{"formula": "amorphous Si0.47B0.35Ge0.18O1.825", "xc": "r2SCAN with HSE06's shift", "remark": "a learned potential made the glass", "calculated Tauc bandgap E_g [eV]": 6.50, "optical constant n at 633 nm": 1.481}
{"formula": "amorphous Ge18Si16Sn6Te60", "xc": "r2SCAN with HSE06's shift", "remark": "a learned potential made the glass; this method failed a lab check: Tauc gap, between like materials", "calculated Tauc bandgap E_g [eV]": 0.695}
{"formula": "amorphous Si0.82Ba0.18O1.82", "xc": "r2SCAN with HSE06's shift", "remark": "a learned potential made the glass", "calculated Tauc bandgap E_g [eV]": 6.37, "optical constant n at 633 nm": 1.539}
{"formula": "amorphous Sr-doped HfO2 (24 cation % Sr)", "xc": "r2SCAN with HSE06's shift", "remark": "a learned potential made the glass", "calculated Tauc bandgap E_g [eV]": 5.56, "optical constant n at 633 nm": 1.987}
{"formula": "amorphous Y0.6Si0.4O1.7", "xc": "r2SCAN with HSE06's shift", "remark": "a learned potential made the glass", "calculated Tauc bandgap E_g [eV]": 6.02, "optical constant n at 633 nm": 1.812}
{"formula": "amorphous Ti0.61Al0.39O1.805", "xc": "r2SCAN with HSE06's shift", "remark": "a learned potential made the glass", "calculated Tauc bandgap E_g [eV]": 4.11, "optical constant n at 633 nm": 2.187}
{"formula": "amorphous Hf0.55Al0.4Nb0.05O1.825", "xc": "r2SCAN with HSE06's shift", "remark": "a learned potential made the glass", "calculated Tauc bandgap E_g [eV]": 4.51, "optical constant n at 633 nm": 1.959}
{"formula": "amorphous Hf0.53Sc0.47OxNy (N/(N+O) = 0.13)", "xc": "r2SCAN with HSE06's shift", "remark": "a learned potential made the glass", "calculated Tauc bandgap E_g [eV]": 4.08, "optical constant n at 633 nm": 2.195}
{"formula": "amorphous Bi0.21Si0.1Te0.69O1.895", "xc": "r2SCAN with HSE06's shift", "remark": "a learned potential made the glass", "calculated Tauc bandgap E_g [eV]": 3.67, "optical constant n at 633 nm": 2.145}
{"formula": "amorphous Hf0.51Al0.23Sc0.18Zr0.08OxNy (N/(N+O) = 0.43)", "xc": "r2SCAN with HSE06's shift", "remark": "a learned potential made the glass", "calculated Tauc bandgap E_g [eV]": 3.48, "optical constant n at 633 nm": 2.345}
{"formula": "amorphous Si0.95Ca0.05O1.95", "xc": "r2SCAN with HSE06's shift", "remark": "a learned potential made the glass", "calculated Tauc bandgap E_g [eV]": 7.21, "optical constant n at 633 nm": 1.494}
{"formula": "amorphous Ta73Ti27 oxide", "xc": "r2SCAN with HSE06's shift", "remark": "a learned potential made the glass", "calculated Tauc bandgap E_g [eV]": 4.45, "optical constant n at 633 nm": 2.158}